Simulation summary

crystal, case, method, remark, result
AlH2Br surface species on an Al3Ta(110) slab with aluminum termination, -, RPBE//rev-vdW-DF2, the same calculation in rev-vdW-DF2 missed its lab check, adsorption energy E_ads (negative = bound) -1.67 eV; formation energy referenced to solid Al and gas-phase HBr and H2 -1.88 eV
"dried amorphous SiO2 with strained, exposed Si sites, 1.4 free OH/nm² and adsorbed CF3COOH", "coverage 0.69 per nm², intact", RPBE-D3//r2SCAN+rVV10, "the same calculation in r2SCAN+rVV10 missed its lab check; one small patch, and a learned potential made the glass; the surface is metastable, as it has a lower form; at best metastable, as a reacted form is lower in r2SCAN+rVV10", adsorption energy (negative if bound) -0.68 eV
"EtSH adsorbed on Si0.5Ge0.5(100), with OH on each dimer's Si and H on its Ge, on alternate sides of the row", "coverage 0.82 per nm², intact", r2SCAN+rVV10, not checked against measurements; one random arrangement of the alloy, adsorption energy (negative if bound) -0.58 eV
"enol of pentane-2,4-dione adsorbed on the clean (10-10) face of GaN", "coverage 1.01 per nm², intact", RPBE-D3//r2SCAN+rVV10, "not checked against measurements; at best metastable, as a reacted form is lower in r2SCAN+rVV10", adsorption energy (negative if bound) -1.97 eV